DFT results

Task: estimate the RPBE//r²SCAN+rVV10 result for the reaction OH* + H* → O* + H2(g) (elimination from an adsorbed fragment; the group's H leaves with the other site's H, and its O atom bonds to that site) at two neighbouring top atoms (Al-OH and Al-H) on otherwise H-covered AlN(0001) (H on three top atoms in four, 1.00 nm² cell) (remark: not checked against measurements; the surface rearranged as it relaxed).
Answer: activation barrier (from the start of the path) 0.72 eV and reverse barrier (from the adsorbed products) 0.42 eV

Task: estimate the r²SCAN+rVV10 result for the reaction W-O + H2S → W-SH + H-O of one molecule with one W-O bond in a-WO3 (at one 1.7 Å bond picked for a low transition state, with the attacked W bonded to 4 O, and the leaving O to 1 W, in the product) (remark: a learned potential made the glass; other bonds change too; its cells are open ones, with large voids; the attacked bond doesn't fully break).
Answer: distance from the attacked W to the leaving O 1.84 Å, distance from the attacked W to the molecule's S 2.71 Å, distance from the molecule's S to the transferred H 4.12 Å and distance from the leaving O to the transferred H 0.98 Å

Task: estimate the HSE06 result for a nearest-neighbor Si_La–V_O pair in A-type La2O3 (charge 0, spin 1/2, on the O site with 4 La at a mean 2.39 Å, about Cs symmetry, nucleus: La with 6 O at 2.33 to 2.83 Å, 3.87 Å from the atom with the most spin) (remark: this charge is never the stable one).
Answer: net spin on the atom (in its Voronoi cell) 0.158 electrons, net s spin on the atom (in its PAW sphere) 0.004 electrons, net p spin on the atom (in its PAW sphere) 0.005 electrons, net d spin on the atom (in its PAW sphere) 0.056 electrons and net f spin on the atom (in its PAW sphere) 0.007 electrons

Task: estimate the BEEF-vdW on rev-vdW-DF2 geometries result for an ordered monolayer of the carboxylic acid C9H18O2 (R-COOH → RCOO* + H*, R = octyl, H* on a surface anion) on clean monoclinic ZrO2(001) (areal density 2.48 nm⁻², 2-molecule supercell) (remark: this kind of calculation missed its lab check; such changes were mostly too negative; the surface may rebuild to a lower form; includes a rearrangement of the surface).
Answer: change in work function on coating (the step in the vacuum level, with no band bending) -1.35 eV

Task: estimate the r²SCAN on HSE06 geometries result for a nearest-neighbor V_Al–H_i pair in θ-Al2O3 (charge +1, spin 3/2, on the Al site with 4 O at a mean 1.77 Å, about Cs symmetry, nucleus: O with 3 Al at 1.80 to 1.94 Å, 4.76 Å from the atom with the most spin, mean of 2 alike).
Answer: quadrupole coupling eQVzz/h of ¹⁷O -5.56 MHz and net spin on the atom (in its Voronoi cell) 0.431 electrons

Task: estimate the r²SCAN result for a nearest-neighbor Be_Al–V_As pair in zincblende AlAs (F-43m) (charge +2, atom: Be with 3 As at 2.21 Å, part of the defect).
Answer: Bader charge of Be (ground state) 1.54 e

Task: estimate the harmonic transition-state theory on RPBE//rev-vdW-DF2 result for cleavage of SiCl4* into SiCl3* + Cl* on a CoSi2(111) slab terminated by Si and pre-covered by 1.3 diisopropylacetamidinate per nm² (1.49 nm² cell, iPr-amd: N,N'-diisopropylacetamidinate) (remark: the saddle is mainly another motion than the bond's breaking; may be too fast, as any rise to the separated fragments isn't counted).
Answer: log10 of the reaction probability per collision from the gas (300 °C, if the layer doesn't block it) -25.4

Task: estimate the GGA-PBEsol result for a chlorine adatom on ruthenium (10-10) (remark: the same calculation in r2SCAN+rVV10 missed its lab check on barriers).
Answer: hopping diffusion barrier in the easiest direction 0.411 eV

Q: What does rev-vdW-DF2 give for the reaction Al(N(CH3)2)2* + CuI* → Al(N(CH3)2)2I* + Cu* on Al/Cu-terminated θ-CuAl2(101) (remark: the surface itself rearranges)?
A: The Cu-I distance in the transition state (breaking bond) is 2.75 Å, the Al-I distance in the transition state (forming bond) is 3.20 Å, the magnitude of the transition state's imaginary frequency (rigid slab) is 28 cm-1, the net Bader charge on the adsorbate in the transition state is -1.11 e and the zero-point correction to the forward barrier is 0.00 eV.

Task: estimate the harmonic transition-state theory on r²SCAN+rVV10//rev-vdW-DF2 result for the reaction Rh(MeCp)* → Rh(cyclo[C(CH2)CHCHCHCH])* + H* on Rh(100) (remark: the same calculation in rev-vdW-DF2 missed its lab check on barriers; a ligand is bound by another atom than usual; an adsorbate's ring lies on the surface, and has nearly left its metal; the barrier may be too low, as DFT didn't follow the whole path).
Answer: log10 of the forward rate constant in s⁻¹ (200 °C) 9.0, log10 of the forward rate constant in s⁻¹ (300 °C) 9.7 and log10 of the forward rate constant in s⁻¹ (400 °C) 10.2

Task: estimate the harmonic transition-state theory on r²SCAN+rVV10//rev-vdW-DF2 result for CH3OH(a) → CH3(a) + OH(a) on chlorine-precovered molybdenum (110) at 5.3 Cl nm⁻² (supercell area of 1.12 nm²) (remark: the same calculation in rev-vdW-DF2 missed its lab check on clean surfaces' barriers; a structure isn't fully relaxed; a lower path, on which other bonds change too, may exist).
Answer: log10 of the forward rate constant in s⁻¹ (200 °C) 1.8, log10 of the forward rate constant in s⁻¹ (300 °C) 3.9, log10 of the forward rate constant in s⁻¹ (400 °C) 5.4 and log10 of the reaction probability per collision from the gas (300 °C, if the layer doesn't block it) -6.5

Q: What does GGA-PBEsol give for Ag_n (n = 3) on O-precovered W(110) (½ ML O in threefold hollows, 2×1 periodicity) (prior to any reaction with the substrate) (remark: the same calculation in r2SCAN+rVV10 missed its lab check)?
A: The energy of the heaped or upright form less the flat-lying form is 0.67 eV.

Task: estimate the HISS result for a Bi_Y center in cubic Y2O3 (Ia-3) (Y site with 6 O ligands, mean bond length 2.28 Å, net spin moment 0 μB when the charge is +2 and 1 μB when it is +1) (remark: one charge is never the lowest (negative U); from an extrapolated curve; such barriers missed their lab check, and real ones can be far lower).
Answer: classical capture barrier from the configuration-coordinate curves (electron capture at charge +2) 1.11 eV

Task: estimate the r²SCAN+rVV10 on r²SCAN geometries result for one impact of a neutral 25 eV Ar atom on initially bare Si(100), with buckled dimers (p(2×2)), after adding 13.5 Cl per nm² (incident along the normal, on a line that passes 1.76 Å from Cl 2.7 Å below the top and 1.50 Å from Si 7.7 Å below the top, slab at 0 K, at the moment of the greatest force on the projectile) (remark: not checked against measurements; one trajectory, not a mean).
Answer: potential energy (relative to the slab at rest and the projectile far away) 13.61 eV

Task: estimate the r²SCAN ΔSCF result for a nearest-neighbor S_O–Li_i pair in beta-Ga2O3 (C2/m) (charge +1, on the O site with 3 Ga at 1.84 to 1.94 Å, atom: Ga with 3 O at 1.82 to 1.85 Å and 1 S at 2.17 Å, 2.2 Å from the defect) (remark: such values missed their lab check, which had only other elements).
Answer: core-level Ga 2p binding-energy shift (relative to the same site in the perfect crystal) 0.37 eV, core-level Ga 2p binding-energy shift (relative to the mean over Ga's sites in the perfect crystal) 0.42 eV, initial-state part of the Ga 2p shift (relative to the same site in the perfect crystal) 0.65 eV and final-state (screening) part of the Ga 2p shift (relative to the same site in the perfect crystal) -0.28 eV

Task: estimate the PBEsol ΔSCF on r²SCAN+rVV10 geometries result for a C atom (bonded to H, 2 C and Hf; one of 5 alike) of intact adsorbed HfCp(NMe2)3 on clean NiSi(010) (Pnma setting, b the shortest axis) (adsorption density 0.44 nm⁻²) (remark: not checked against measurements; the thin slab distorts; the surface is metastable, as it has a lower form; a charge-transfer final state, so the main line may lie higher).
Answer: core-level C 1s binding-energy shift (relative to C bonded to H, 2 C and Hf in gaseous HfCp(NMe2)3, after adding the adsorbate-free surface's work function) 0.04 eV

Task: estimate the PBEsol on rescaled r²SCAN geometries result for a free-standing 0.47 nm diameter [2-1-10] nanowire of Cu2Al3 (P-3m1) (5 atoms per repeat, as Al3Cu2) (remark: this method missed its lab check on elements' work functions; run without spin, though it may be magnetic).
Answer: work function 3.98 eV

Task: estimate the r²SCAN result for vacancy-assisted Bi migration in tetragonal TiAlN2 (I4_1/amd) (ordered compound, not a random alloy, X_N–V_N pair (X = migrating atom)).
Answer: Bader charge of Bi (in the lowest state) -1.69 e, magnetic moment of Bi (in the lowest state) 0.01 μB, relaxation volume (in the lowest state) 28.4 Å³, shortest Bi-Al distance (in the lowest state) 2.31 Å, shortest Bi-Ti distance (in the lowest state) 2.42 Å and shortest Bi-N distance (in the lowest state) 2.87 Å

Q: What does LAK on r²SCAN geometries give for an O atom (bonded to 2 Ga and 1 Zn; 2.75 Å from the defect) at an O vacancy holding one H (charge +1; as H on metal; the missing O was bonded to 1 In, 1 Ga and 1 Zn; nearest metals Ga at 1.7 Å, In at 2.3 Å, Zn at 2.4 Å, In at 3.3 Å and Zn at 3.3 Å) in amorphous In-Ga-Zn oxide (In:Ga:Zn = 2:1:2) (remark: such values missed their lab check; a learned potential made the glass)?
A: The quadrupole coupling C_Q of ¹⁷O is 4.28 MHz.

Task: estimate the rev-vdW-DF2 result for the band of the Ga-O stretch of OH bonded to Ga (mixed with the Sn-O stretch of O bonded to Ga, In and Sn; Ga-O stretch of O bonded to Ga, In and Sn; 2 modes per cell) at the reacting site after the step O-SnMe3* + H2O → O-SnMe2(OH)* + CH4 (earlier: SnMe4 binds at O-H and loses Me as CH4) on amorphous InGaZnO4 surface with 6.9 OH groups per nm² (1.2 nm² surface cell) (remark: not checked against measurements; one small patch, and a learned potential made the glass; the product may have lower forms).
Answer: infrared intensity (per cell, field normal to the surface) 84 km/mol

Task: estimate the r²SCAN molecular dynamics result for the recoil ejection of HfF from the surface of amorphous HfO2 with 6.7 OH per nm², then modified (OH replaced by F: 0.8 per nm²) (kick along the outward normal to the group HfF as a whole, which has 6 Hf-O bonds to the surface and whose Hf lies 1.67 Å below the highest atom, 1.19 nm² cell at 0 K, one trajectory after a recoil of 15.4 eV, the departing fragment being the kicked atoms with any ligands that hung on them, less any that have broken away) (remark: may be off, as the trajectory didn't conserve energy well; a learned potential made the glass).
Answer: rise of the departing fragment (at 13.3 fs) 0.50 Å, rise of the departing fragment (at 28.3 fs) 1.02 Å, rise of the departing fragment (at 44.8 fs) 1.52 Å, rise of the departing fragment (at 64.3 fs) 2.04 Å, rise of the departing fragment (at 82.3 fs) 2.51 Å and rise of the departing fragment (at 107.8 fs) 3.02 Å

Task: estimate the r²SCAN+rVV10 with HSE06 band edges result for a Pd_i center in 2H-MoTe2 (best-case growth conditions for incorporation, μ_Pd = -0.41 eV with the elemental standard state as zero) (remark: a lower state may be missing; the defect may not keep this charge in a larger cell; not checked against measurements).
Answer: formation energy with Fermi level at valence band top (charge +2) 1.36 eV and formation energy with Fermi level at valence band top (charge +1) 1.17 eV

Q: What does rev-vdW-DF2 with HSE06 band edges give for a Cd_Ga center in zincblende GaP (atoms exchanged with reservoirs of the pure elements) (remark: not checked against measurements)?
A: The formation energy with Fermi level in mid gap is 1.02 eV and the most stable charge with Fermi level in mid gap is -1 e.

Task: estimate the ωB97M-V/SMD//B3LYP-D4 result for the second intermediate in the aqueous cleavage of the Si-O bond of Si(OH)3-OSi(CH3)3 (a cluster model of a silylated oxide or low-k film) by water (helped by H3PO4) (3 further explicit waters, etchant at 1 mol/L, associative path; at this point: adduct).
Answer: Si-O Wiberg bond order (bond to the leaving group) 0.38, intrinsic atomic orbital charge on the central Si 1.88 e and intrinsic atomic orbital charge on the leaving O -0.82 e

Q: What does r²SCAN give for Ru substituting for Al at the coincidence interface of RhAl(110) with O-terminated α-quartz SiO2(0001) (substituting on the most open Al site, one solute atom per 1.25 nm², matched at 10:6 surface cells, rotated by 0°, SiO2 strained by 0.9% and -1.1%) (remark: not checked against measurements; an idealized interface, with no sites tried inside the SiO2; the partner has distorted)?
A: The segregation energy from a substitutional site in bulk RhAl (negative if bound) is -0.09 eV.

Task: estimate the r²SCAN result for Sn-doped orthorhombic Pbcn HfO2 with 6.25% of cation sites doped (coherent with the (001) plane of the polar phase at -2% biaxial strain, in its own most stable orientation, one SQS supercell (Hf30Sn2O64)) (remark: not checked against measurements).
Answer: shortest edge of the pseudocubic cell 4.927 Å, middle edge of the pseudocubic cell 5.150 Å and longest edge of the pseudocubic cell 5.742 Å

Task: estimate the r²SCAN-D4//ωB97X-D3(BJ) result for the bimolecular gas-phase exchange PtCl2(CO)2 + GeH4 → PtHCl(CO)2 + GeH3Cl (remark: not checked against measurements).
Answer: transition-state enthalpy at 298 K (relative to the separated reactants, singlet path, step 1 of 2) 98.2 kJ/mol

Task: estimate the HISS result for hydrogen interstitial near the interface between orthorhombic HfO2(100) and amorphous SiO2 (distance to interface 2 = 1.5 Å, in a-SiO2, CN(O) = 1 at q = +1, CN(Hf) = 1 and CN(Si) = 1 at q = -1) (remark: one site in one model; the H stays a proton, with its electrons on the stack's own atoms; its depth differs with its charge; the same calculation in HSE06 missed its lab check).
Answer: effective correlation energy U (charge 0) -3.65 eV

Q: What does HSE06 on r²SCAN geometries give for an O atom (bonded to 1 Ga and 2 Zn at 1.83 to 1.93 Å) in amorphous Ga-Zn oxide (Ga:Zn = 1:2) (defect-free, quenched sample 3) (remark: such values missed their lab check; a learned potential made the glass)?
A: The quadrupole coupling C_Q of ¹⁷O is 4.76 MHz.

Task: estimate the LAK + defect scattering theory result for the rearranged defect that started as N on the Au site in monoclinic AlAu (No. 11) (initially on the 2e Au site, nearest neighbor Al at 2.59 Å, β = 92°) (remark: not checked against measurements; a host atom left its site as it relaxed).
Answer: residual resistivity in the dilute limit (averaged over directions) 28.9 μΩ cm per at.%

Task: estimate the RPBE on PBEsol geometries result for bismuth replacing silver at the pure edge (1/2)⟨110⟩ dislocation in cubic Ag (Fm-3m) (Burgers vector b = 1/2⟨110⟩, ξ = ⟨112⟩, glide on (111), linear defect density of 1 per 9.9 Å) (remark: the same calculation in r2SCAN missed its lab check).
Answer: binding energy to the dislocation (positive if they attract) 0.30 eV

Q: What does r²SCAN + T-matrix and Boltzmann transport give for Cl on C's site in 4H-SiC (P63mc) (4H polytype, hexagonal (h) C site, neutral, 1 unpaired electron, 1e20 defects/cm³) (remark: this method missed its lab check; leaves out scattering by the defect's spin or reorientation)?
A: The mean phonon-defect scattering rate from the force-constant change alone (2 THz) is 0.14 ns⁻¹, the mean phonon-defect scattering rate from the force-constant change alone (3 THz) is 0.88 ns⁻¹, the mean phonon-defect scattering rate from the force-constant change alone (4 THz) is 3.6 ns⁻¹, the mean phonon-defect scattering rate from the force-constant change alone (6 THz) is 38 ns⁻¹, the mean phonon-defect scattering rate from the force-constant change alone (8 THz) is 160 ns⁻¹ and the mean phonon-defect scattering rate from the force-constant change alone (12 THz) is 120 ns⁻¹.